Simulation summary

Crystal; Symmetry; Case; Theory; Remark; Volume [Å³ per atom]
rhombohedral indium molybdenum oxide (In6MoO12); #148; -; MS1; -; 12.5
NaUSe4; R-3m; -; hybrid DFT (HSE06); doubtful: this method may have relaxed the cell to another structure than the given one; 26.3
rhombohedral magnesium gadolinium oxide (MgGd3O); #166; -; DFT (r2SCAN); -; 23.3
tetragonal MnCoFe2 intermetallic; #123; +0.75% [001] uniaxial strain; MACE-MPA-0 (machine-learned potential); -; 11.5